Simulation summary

crystal, system, method, remark, ΔE for removal of neutral SiCl to infinity (all atoms frozen) [eV]
"Si(111), with one H on each top Si atom, then modified (H replaced by Cl: 7.8 per nm²)", "recoil ejection of SiCl from the surface, kick along the outward normal to the group SiCl as a whole, which has 3 Si-Si bonds to the surface and whose Si lies 2.06 Å below the highest atom, 1.15 nm² cell at 0 K", RPBE on r2SCAN geometries, the same calculation in r2SCAN missed its lab check on differences between elements' cohesive energies, 5.08